Computed values

We ran r²SCAN on Fe₀.₆₈P₀.₁₄Mo₀.₁₂C₀.₀₆ glass (remark: a learned potential made the glass) and found that its density is 7.486 g/cm3, its mean coordination number is 11.9, its average bond length d_avg is 2.577 Å and its formation energy per atom (E_form) is 0.0360 eV atom⁻¹.
When amorphous Zr₀.₆Bi₀.₃₁Hf₀.₀₉O₁.₈₅ is calculated with r2SCAN+rVV10 (remark: a learned potential made the glass), the density is 6.887 g/cm3, the Young's modulus (Y) is 108 GPa, the average cation CN is 6.09, the average bond length d_avg is 2.179 Å and the formation energy per atom (E_form) is -3.01 eV atom⁻¹.
We ran r²SCAN on Fe₀.₇₁Co₀.₁₅P₀.₁₄ glass (remark: a learned potential made the glass) and found that its density is 7.424 g/cm3, its mean coordination number is 12.4, its average bond length d_avg is 2.565 Å and its formation energy per atom (E_form) is -0.0545 eV atom⁻¹.
When amorphous silicon calcium oxynitride (Ca/(Si+Ca) = 0.49, N/(N+O) = 0.26) is calculated with r2SCAN+rVV10 (remark: a learned potential made the glass), the density is 2.900 g/cm3, the Young's modulus (Y) is 91.3 GPa, the average cation CN is 5.02, the average bond length d_avg is 2.112 Å and the formation energy per atom (E_form) is -2.70 eV atom⁻¹.
We ran r2SCAN+rVV10 on amorphous Se₀.₅Sb₀.₂S₀.₁₆Ge₀.₁₄ (remark: a learned potential made the glass) and found that its density is 4.416 g/cm3, its Young's modulus (Y) is 16.6 GPa, its mean coordination number is 2.52, its average bond length d_avg is 2.466 Å and its formation energy per atom (E_form) is -0.191 eV atom⁻¹.
We ran r2SCAN+rVV10 on amorphous B65Al35 oxide (remark: a learned potential made the glass) and found that its density is 2.225 g/cm3, its Young's modulus (Y) is 56.6 GPa, its average cation CN is 3.53, its average bond length d_avg is 1.560 Å and its formation energy per atom (E_form) is -2.73 eV atom⁻¹.
We ran r2SCAN+rVV10 on amorphous Te₀.₅Sb₀.₃₂Ga₀.₁₈ (remark: a learned potential made the glass) and found that its density is 5.671 g/cm3, its Young's modulus (Y) is 25.8 GPa, its mean coordination number is 2.95, its average bond length d_avg is 2.785 Å and its formation energy per atom (E_form) is -0.113 eV atom⁻¹.
We ran r2SCAN+rVV10 on amorphous boron silicon oxynitride (Si/(B+Si) = 0.5, N/(N+O) = 0.1) (remark: a learned potential made the glass) and found that its density is 2.136 g/cm3, its Young's modulus (Y) is 46.1 GPa, its average cation CN is 3.46, its average bond length d_avg is 1.526 Å and its formation energy per atom (E_form) is -2.54 eV atom⁻¹.
When amorphous Si52Al31Zr17 oxynitride with 52% N is calculated with r2SCAN+rVV10 (remark: a learned potential made the glass), the density is 3.478 g/cm3, the Young's modulus (Y) is 171 GPa, the average cation CN is 4.48, the average bond length d_avg is 1.860 Å and the formation energy per atom (E_form) is -2.11 eV atom⁻¹.
We ran r2SCAN+rVV10 on amorphous Sb60S23Te17 (remark: a learned potential made the glass) and found that its density is 5.414 g/cm3, its Young's modulus (Y) is 24.4 GPa, its mean coordination number is 2.72, its average bond length d_avg is 2.767 Å and its formation energy per atom (E_form) is -0.0173 eV atom⁻¹.
When amorphous Mo44B40N10W6 is calculated with r²SCAN (remark: a learned potential made the glass), the density is 8.864 g/cm3, the average bond length d_avg is 2.469 Å and the formation energy per atom (E_form) is -0.118 eV atom⁻¹.
We ran a learned potential on amorphous Te₀.₈₅Ge₀.₁₅ and found that its density is 5.490 g/cm3, its number density (ρ_N) is 27.70 atoms/nm³ and its mean coordination number is 2.553.
When amorphous Zn₀.₇₄Ge₀.₂₆O₁.₂₆ is calculated with r2SCAN+rVV10 (remark: a learned potential made the glass), the density is 5.169 g/cm3, the Young's modulus (Y) is 84.9 GPa, the average cation CN is 4.23, the average bond length d_avg is 1.932 Å and the formation energy per atom (E_form) is -1.63 eV atom⁻¹.
We ran r²SCAN on Fe₀.₆P₀.₂₅Ni₀.₁₅ glass (remark: a learned potential made the glass) and found that its density is 7.140 g/cm3, its mean coordination number is 12.0, its average bond length d_avg is 2.535 Å and its formation energy per atom (E_form) is -0.180 eV atom⁻¹.
When amorphous B40Mo32W18Ti10 is calculated with r²SCAN (remark: a learned potential made the glass), the density is 10.07 g/cm3, the mean coordination number is 11.4, the average bond length d_avg is 2.574 Å and the formation energy per atom (E_form) is -0.141 eV atom⁻¹.
We ran r2SCAN+rVV10 on amorphous Ge₀.₅S₀.₃₄Se₀.₁₆ (remark: a learned potential made the glass) and found that its density is 4.065 g/cm3, its Young's modulus (Y) is 34.5 GPa, its mean coordination number is 2.98, its average bond length d_avg is 2.405 Å and its formation energy per atom (E_form) is -0.148 eV atom⁻¹.